Within M11-L, Cs2AgCuBr6 (I4/mmm, #139) ((001) biaxial strain, ε = +3%) is found to have a theoretical smallest direct gap of 0.329 eV.